We ran PBEsol (partly with r2SCAN force constants) + T-matrix and Boltzmann transport on a selenium-for-carbon substitution (Se_C) in β-silicon carbide (charge +1, 1 unpaired electron, no free-carrier scattering, 1e20 defects/cm³) (remark: the same calculation in r2SCAN missed its lab check on dopants that give free carriers; the defect's scattering is probably a little low; leaves out scattering by the defect's spin or reorientation; may not be converged in the phonon mesh) and found that its lattice thermal conductivity at room temperature with defect scattering from force-constant changes only is 315 W m⁻¹ K⁻¹.
When a zinc-for-tin substitution (Zn_Sn) in rutile tin dioxide (space group P42/mnm, no. 136) (charge -2, no free-carrier scattering, 1e20 defects/cm³, averaged over directions) is calculated with r2SCAN + T-matrix and Boltzmann transport (remark: this method missed its lab check on dopants that give free carriers; the defect's scattering is probably a little low; the change in the bonds probably reaches beyond the atoms calculated), the lattice thermal conductivity κ_L at room temperature for a boundary mean free path of 20 nm is 10.7 W m⁻¹ K⁻¹, the lattice thermal conductivity κ_L at room temperature for a boundary mean free path of 100 nm is 19.8 W m⁻¹ K⁻¹ and the lattice thermal conductivity κ_L at room temperature for a boundary mean free path of 1000 nm is 30.9 W m⁻¹ K⁻¹.
We ran HSE06 (partly with r2SCAN force constants) + T-matrix and Boltzmann transport on Na on Al's site in alpha-Al2O3 (space group R-3c) (charge -2, no free-carrier scattering, 1e20 defects/cm³) (remark: the same calculation in r2SCAN missed its lab check on dopants that give free carriers; the defect's scattering is probably a little low) and found that its in-plane (⊥ c) lattice thermal conductivity at room temperature is 31.9 W m⁻¹ K⁻¹ and its phonon thermal conductivity parallel to the c-axis at room temperature is 33.0 W m⁻¹ K⁻¹.
When C on As's site in zinc-blende GaAs (space group F-43m) (charge -1, no free-carrier scattering, 1e20 defects/cm³) is calculated with r2SCAN + T-matrix and Boltzmann transport (remark: this method missed its lab check on dopants that give free carriers), the lattice thermal conductivity at room temperature with defect scattering from the mass difference only is 36.1 W m⁻¹ K⁻¹.
When Hf on In's site in bixbyite In2O3 (space group Ia-3) (C2-symmetric In site, charge +1, no free-carrier scattering, 1e20 defects/cm³) is calculated with PBEsol (partly with r2SCAN force constants) + T-matrix and Boltzmann transport (remark: the same calculation in r2SCAN missed its lab check on dopants that give free carriers; the defect's scattering is probably a little low), the lattice thermal conductivity at room temperature with defect scattering from force-constant changes only is 12.5 W m⁻¹ K⁻¹.
We ran HSE06 (partly with r2SCAN force constants) + T-matrix and Boltzmann transport on B on Zn's site in ZnInGaO4 (space group R3m) (ordered model, charge +1, no free-carrier scattering, 1e20 defects/cm³, averaged over directions) (remark: the same calculation in r2SCAN missed its lab check on dopants that give free carriers; the real, disordered material conducts heat much less well) and found that its lattice thermal conductivity at room temperature with defect scattering from the mass difference only is 23.9 W m⁻¹ K⁻¹.
When a phosphorus-for-oxygen substitution (P_O) in beta-gallium oxide (space group C2/m, no. 12) (threefold (two tetrahedral Ga neighbors) O site, charge +1, P relaxed off the site, no free-carrier scattering, 1e20 defects/cm³, averaged over directions) is calculated with PBEsol (partly with r2SCAN force constants) + T-matrix and Boltzmann transport (remark: the same calculation in r2SCAN missed its lab check on dopants that give free carriers; the defect's scattering is probably a little low), the lattice thermal conductivity κ_L at room temperature for a boundary mean free path of 20 nm is 4.79 W m⁻¹ K⁻¹, the lattice thermal conductivity κ_L at room temperature for a boundary mean free path of 100 nm is 7.36 W m⁻¹ K⁻¹ and the lattice thermal conductivity κ_L at room temperature for a boundary mean free path of 1000 nm is 11.1 W m⁻¹ K⁻¹.
When a lithium-for-hafnium substitution (Li_Hf) in monoclinic hafnium oxide (space group P21/c, no. 14) (charge -3, no free-carrier scattering, 1e20 defects/cm³, averaged over directions) is calculated with PBEsol (partly with r2SCAN force constants) + T-matrix and Boltzmann transport (remark: the same calculation in r2SCAN missed its lab check on dopants that give free carriers; the defect's scattering is probably a little low; the host's anharmonic force constants fit less well than usual; rough, as an atom is too loosely held to be harmonic), the lattice thermal conductivity κ_L at room temperature for a boundary mean free path of 20 nm is 4.25 W m⁻¹ K⁻¹, the lattice thermal conductivity κ_L at room temperature for a boundary mean free path of 100 nm is 6.05 W m⁻¹ K⁻¹ and the lattice thermal conductivity κ_L at room temperature for a boundary mean free path of 1000 nm is 8.16 W m⁻¹ K⁻¹.
We ran PBEsol (partly with r2SCAN force constants) + T-matrix and Boltzmann transport on an arsenic-for-nitrogen substitution (As_N) in wurtzite gallium nitride (space group P63mc, no. 186) (charge +1, 1 unpaired electron, no free-carrier scattering, 1e20 defects/cm³) (remark: the same calculation in r2SCAN missed its lab check on dopants that give free carriers; the defect's scattering is probably a little low; leaves out scattering by the defect's spin or reorientation; rough, as its electronic state depends on the k-points; sensitive to a small gap between the defect's levels) and found that its in-plane (⊥ c) lattice thermal conductivity at room temperature is 88.2 W m⁻¹ K⁻¹ and its phonon thermal conductivity parallel to the c-axis at room temperature is 91.2 W m⁻¹ K⁻¹.
When a substitutional iron dopant (Fe_Si) in diamond cubic silicon (space group Fd-3m, no. 227) (charge -1, 1 unpaired electron, no free-carrier scattering) is calculated with r2SCAN + T-matrix and Boltzmann transport (remark: this method missed its lab check on dopants that give free carriers; leaves out scattering by the defect's spin or reorientation; rough, as its electronic state depends on the k-points), the κ_L at room temperature with 1 × 10¹⁷ defects/cm³ is 159 W m⁻¹ K⁻¹, the κ_L at room temperature with 1 × 10¹⁸ defects/cm³ is 141 W m⁻¹ K⁻¹, the lattice thermal conductivity at room temperature for a defect concentration of 1 × 10¹⁹ cm⁻³ is 101 W m⁻¹ K⁻¹ and the 300 K lattice thermal conductivity at a defect density of 1E20 cm-3 is 40.9 W m⁻¹ K⁻¹.
When H on O's site in wurtzite BeO (space group P63mc) (charge -1, H relaxed off the site, like an interstitial beside a vacancy, no free-carrier scattering, averaged over directions) is calculated with r2SCAN + T-matrix and Boltzmann transport (remark: this method missed its lab check on dopants that give free carriers; the defect's scattering is probably a little low), the κ_L at room temperature with 1 × 10¹⁷ defects/cm³ is 353 W m⁻¹ K⁻¹, the κ_L at room temperature with 1 × 10¹⁸ defects/cm³ is 347 W m⁻¹ K⁻¹, the lattice thermal conductivity at room temperature for a defect concentration of 1 × 10¹⁹ cm⁻³ is 302 W m⁻¹ K⁻¹, the 300 K lattice thermal conductivity at a defect density of 1E20 cm-3 is 153 W m⁻¹ K⁻¹ and the phononic thermal conductivity at room temperature with 1 × 10²¹ defects per cubic centimetre is 47.5 W m⁻¹ K⁻¹.
When sodium at an interstitial site (Na_i) in w-aluminum nitride (charge +1, no free-carrier scattering, 1e20 defects/cm³) is calculated with HSE06 (partly with r2SCAN force constants) + T-matrix and Boltzmann transport (remark: the same calculation in r2SCAN missed its lab check on dopants that give free carriers; the defect's scattering is probably a little low), the in-plane (⊥ c) lattice thermal conductivity at room temperature is 221 W m⁻¹ K⁻¹ and the phonon thermal conductivity parallel to the c-axis at room temperature is 196 W m⁻¹ K⁻¹.
When phosphorus at an interstitial site (P_i) in c-boron nitride (charge +1, no free-carrier scattering, 1e20 defects/cm³) is calculated with PBEsol (partly with r2SCAN force constants) + T-matrix and Boltzmann transport (remark: the same calculation in r2SCAN missed its lab check on dopants that give free carriers; the defect's scattering is probably a little low), the lattice thermal conductivity κ_L at room temperature for a boundary mean free path of 20 nm is 49.7 W m⁻¹ K⁻¹, the lattice thermal conductivity κ_L at room temperature for a boundary mean free path of 100 nm is 102 W m⁻¹ K⁻¹ and the lattice thermal conductivity κ_L at room temperature for a boundary mean free path of 1000 nm is 152 W m⁻¹ K⁻¹.
When a silicon-for-phosphorus substitution (Si_P) in zinc-blende aluminum phosphide (charge -1, no free-carrier scattering) is calculated with r2SCAN + T-matrix and Boltzmann transport (remark: this method missed its lab check on dopants that give free carriers; the defect's scattering is probably a little low; the change in the bonds probably reaches beyond the atoms calculated), the κ_L at room temperature with 1 × 10¹⁷ defects/cm³ is 106 W m⁻¹ K⁻¹, the κ_L at room temperature with 1 × 10¹⁸ defects/cm³ is 106 W m⁻¹ K⁻¹, the lattice thermal conductivity at room temperature for a defect concentration of 1 × 10¹⁹ cm⁻³ is 104 W m⁻¹ K⁻¹, the 300 K lattice thermal conductivity at a defect density of 1E20 cm-3 is 90.5 W m⁻¹ K⁻¹ and the phononic thermal conductivity at room temperature with 1 × 10²¹ defects per cubic centimetre is 56.3 W m⁻¹ K⁻¹.
We ran PBEsol (partly with r2SCAN force constants) + T-matrix and Boltzmann transport on a silver-for-indium substitution (Ag_In) in zinc-blende indium phosphide (charge -2, no free-carrier scattering) (remark: the same calculation in r2SCAN missed its lab check on dopants that give free carriers; the defect's scattering is probably a little low; the change in the bonds probably reaches beyond the atoms calculated) and found that its κ_L at room temperature with 1 × 10¹⁷ defects/cm³ is 51.0 W m⁻¹ K⁻¹, its κ_L at room temperature with 1 × 10¹⁸ defects/cm³ is 50.3 W m⁻¹ K⁻¹, its lattice thermal conductivity at room temperature for a defect concentration of 1 × 10¹⁹ cm⁻³ is 44.5 W m⁻¹ K⁻¹, its 300 K lattice thermal conductivity at a defect density of 1E20 cm-3 is 27.6 W m⁻¹ K⁻¹ and its phononic thermal conductivity at room temperature with 1 × 10²¹ defects per cubic centimetre is 13.7 W m⁻¹ K⁻¹.
We ran r2SCAN + T-matrix and Boltzmann transport on copper at an interstitial site (Cu_i) in cubic gallium phosphide (charge +1, no free-carrier scattering) (remark: this method missed its lab check on dopants that give free carriers; the defect's scattering is probably a little low; may not be converged in the phonon mesh) and found that its κ_L at room temperature with 1 × 10¹⁷ defects/cm³ is 102 W m⁻¹ K⁻¹, its κ_L at room temperature with 1 × 10¹⁸ defects/cm³ is 90.9 W m⁻¹ K⁻¹, its lattice thermal conductivity at room temperature for a defect concentration of 1 × 10¹⁹ cm⁻³ is 66.5 W m⁻¹ K⁻¹, its 300 K lattice thermal conductivity at a defect density of 1E20 cm-3 is 35.6 W m⁻¹ K⁻¹ and its phononic thermal conductivity at room temperature with 1 × 10²¹ defects per cubic centimetre is 16.6 W m⁻¹ K⁻¹.
We ran HSE06 (partly with r2SCAN force constants) + T-matrix and Boltzmann transport on interstitial P in diamond-cubic Ge (space group Fd-3m) (charge +1, no free-carrier scattering, 1e20 defects/cm³) (remark: the same calculation in r2SCAN missed its lab check on dopants that give free carriers; from a small supercell, whose images affect the defect strongly) and found that its phonon thermal conductivity at room temperature including only the defect's force-constant perturbation and not its mass is 23.4 W m⁻¹ K⁻¹.
We ran PBEsol (partly with r2SCAN force constants) + T-matrix and Boltzmann transport on a substitutional nickel dopant (Ni_C) in carbon (space group Fd-3m, no. 227) (charge -1, 3 unpaired electrons, no free-carrier scattering, 1e20 defects/cm³) (remark: the same calculation in r2SCAN missed its lab check on dopants that give free carriers; leaves out scattering by the defect's spin or reorientation; from a small supercell, whose images affect the defect strongly) and found that its lattice thermal conductivity at room temperature with defect scattering from the mass difference only is 667 W m⁻¹ K⁻¹ and its lattice thermal conductivity at room temperature with defect scattering from force-constant changes only is 972 W m⁻¹ K⁻¹.
We ran PBEsol (partly with r2SCAN force constants) + T-matrix and Boltzmann transport on a substitutional Cu impurity at the B site in cubic boron arsenide (charge -2, no free-carrier scattering) (remark: the same calculation in r2SCAN missed its lab check on dopants that give free carriers) and found that its κ_L at room temperature with 1 × 10¹⁷ defects/cm³ is 1230 W m⁻¹ K⁻¹, its κ_L at room temperature with 1 × 10¹⁸ defects/cm³ is 1050 W m⁻¹ K⁻¹, its lattice thermal conductivity at room temperature for a defect concentration of 1 × 10¹⁹ cm⁻³ is 506 W m⁻¹ K⁻¹, its 300 K lattice thermal conductivity at a defect density of 1E20 cm-3 is 146 W m⁻¹ K⁻¹ and its phononic thermal conductivity at room temperature with 1 × 10²¹ defects per cubic centimetre is 50.9 W m⁻¹ K⁻¹.
When a hydrogen-for-nitrogen substitution (H_N) in beta-silicon nitride (2c (on the threefold axis) N site, neutral, H relaxed off the site, averaged over directions) is calculated with r2SCAN + T-matrix and Boltzmann transport (remark: this method missed its lab check; this method makes the pure crystal's conductivity far too high; rough, as an atom is too loosely held to be harmonic), the κ_L at room temperature with 1 × 10¹⁷ defects/cm³ is 204 W m⁻¹ K⁻¹, the κ_L at room temperature with 1 × 10¹⁸ defects/cm³ is 199 W m⁻¹ K⁻¹, the lattice thermal conductivity at room temperature for a defect concentration of 1 × 10¹⁹ cm⁻³ is 162 W m⁻¹ K⁻¹ and the 300 K lattice thermal conductivity at a defect density of 1E20 cm-3 is 75.8 W m⁻¹ K⁻¹.
We ran HSE06 (partly with r2SCAN force constants) + T-matrix and Boltzmann transport on a lithium-for-indium substitution (Li_In) in zinc-blende indium arsenide (charge -2, no free-carrier scattering, 1e20 defects/cm³) (remark: the same calculation in r2SCAN missed its lab check on dopants that give free carriers; the defect's scattering is probably a little low; the change in the bonds probably reaches beyond the atoms calculated) and found that its lattice thermal conductivity at room temperature with defect scattering from force-constant changes only is 14.2 W m⁻¹ K⁻¹.
We ran r2SCAN + T-matrix and Boltzmann transport on a cobalt-for-germanium substitution (Co_Ge) in zinc-blende Ge0.5Si0.5 (space group F-43m, no. 216) (ordered model, charge -1, no free-carrier scattering) (remark: this method missed its lab check on dopants that give free carriers; rough, as its electronic state depends on the k-points; the real, disordered material conducts heat much less well; rough, as its distortion may be an artifact of one k-point) and found that its κ_L at room temperature with 1 × 10¹⁷ defects/cm³ is 126 W m⁻¹ K⁻¹, its κ_L at room temperature with 1 × 10¹⁸ defects/cm³ is 115 W m⁻¹ K⁻¹, its lattice thermal conductivity at room temperature for a defect concentration of 1 × 10¹⁹ cm⁻³ is 79.6 W m⁻¹ K⁻¹, its 300 K lattice thermal conductivity at a defect density of 1E20 cm-3 is 34.1 W m⁻¹ K⁻¹ and its phononic thermal conductivity at room temperature with 1 × 10²¹ defects per cubic centimetre is 10.3 W m⁻¹ K⁻¹.
We ran HSE06 (partly with r2SCAN force constants) + T-matrix and Boltzmann transport on a silicon-for-antimony substitution (Si_Sb) in cubic gallium antimonide (charge -1, no free-carrier scattering, 1e20 defects/cm³) (remark: the same calculation in r2SCAN missed its lab check on dopants that give free carriers; the defect's scattering is probably a little low) and found that its lattice thermal conductivity κ_L at room temperature for a boundary mean free path of 20 nm is 4.07 W m⁻¹ K⁻¹, its lattice thermal conductivity κ_L at room temperature for a boundary mean free path of 100 nm is 8.92 W m⁻¹ K⁻¹ and its lattice thermal conductivity κ_L at room temperature for a boundary mean free path of 1000 nm is 18.6 W m⁻¹ K⁻¹.
When a silicon-for-zinc substitution (Si_Zn) in wurtzite zinc oxide (space group P63mc, no. 186) (charge +2, no free-carrier scattering, 1e20 defects/cm³) is calculated with PBEsol (partly with r2SCAN force constants) + T-matrix and Boltzmann transport (remark: the same calculation in r2SCAN missed its lab check on dopants that give free carriers; the defect's scattering is probably a little low), the in-plane (⊥ c) lattice thermal conductivity at room temperature is 32.7 W m⁻¹ K⁻¹ and the phonon thermal conductivity parallel to the c-axis at room temperature is 35.1 W m⁻¹ K⁻¹.